Simulation summary

We ran r2SCAN on the Ir(i) defect in V2N (divanadium nitride) [P-31m] and found that its Bader charge of Ir is -1.86 e, its magnetic moment of Ir is 0 μB, its relaxation volume is 20.0 Å³ and its shortest Ir-V distance is 2.20 Å.

We ran r²SCAN on r²SCAN+rVV10 geometries on a surface Ir atom (bonded to 9 Ir, and to Si of the adsorbate; 1.2 Å below the adsorbate-free surface's top heavy atom) beside intact adsorbed SiH3 on (2×2) phase of fcc-site O on Ir(111) at 1/4 ML coverage (coverage 0.98 per nm²) (remark: at best metastable, as a reacted form is lower) and found that its Bader charge of Ir (ground state) is -0.53 e and its Bader charge of Ir (with the core hole, counting its charge) is -0.65 e.

When an added Ir atom in a-Y2O3 (charge 0, mean over cells) is calculated with r2SCAN (remark: a learned potential made the glass), the Bader charge of Ir (at the start of migration) is -0.23 e, the net spin moment (at the start of migration) is 1 μB, the distance from Ir to its nearest atom (at the start of migration) is 1.94 Å and the strain energy of the glass (at the start of migration) is 1.33 eV.